DFT results

Calculations on wurtzite ZnO alloyed with Na and B at 4.17% and 4.17% of the cation sites, respectively (stress-free, one quasi-random Zn44Na2B2O48 cell) with r2SCAN (remark: not checked against measurements) yield a kt² of 7.1 %.
Calculations on wurtzite ZnO with Ca on 4.17% of the cation sites (stress-free, one quasi-random Zn46Ca2O48 cell) with r2SCAN+rVV10 (remark: not checked against measurements) yield a kt² of 10.1 %.
Calculations on wurtzite AlN alloyed with Zn and Ti at 16.7% and 16.7% of the cation sites, respectively ((0001) film at +3% biaxial strain, one quasi-random Al32Zn8Ti8N48 cell) with LDA (remark: the same calculation in r2SCAN+rVV10 missed its lab check) yield a kt² of 26.1 %.
With PBEsol, we obtain for wurtzite-type AlN with lutetium substituted on 16.7% of the cation sites ((0001) film at -3% biaxial strain, one quasi-random Al40Lu8N48 cell) (remark: the same calculation in r2SCAN+rVV10 missed its lab check) a kt² of 4.1 %.
With PBEsol, we obtain for wurtzite GaN with Y on 33.3% of the cation sites ((0001) film at +1% biaxial strain, one quasi-random Ga32Y16N48 cell) (remark: not checked against measurements) a kt² of 13.4 %.
Calculations on wurtzite-structure ZnO with 8.33% cation-site occupancy by yttrium and 4.17% charge-compensating metal-site vacancies (stress-free, one quasi-random Zn42Y4O48 cell) with LDA (remark: not checked against measurements; functionals disagree widely) yield a kt² of 5.8 %.
With PBEsol, we obtain for wurtzite-structure AlN with an overall cation-site Y fraction of 16.7% and the dopants filling adjacent cation layers along c in turn (stress-free, Al40Y8N48 cell) (remark: the same calculation in r2SCAN+rVV10 missed its lab check) a kt² of 6.8 %.
With r2SCAN, we obtain for wz-AlN with O impurities on 6.25% of anion lattice sites, compensated by vacancies on 2.08% of cation lattice sites ((0001) film at +3% biaxial strain, Al47N45O3 cell) (remark: the same calculation in r2SCAN+rVV10 missed its lab check) a kt² of 14.7 %.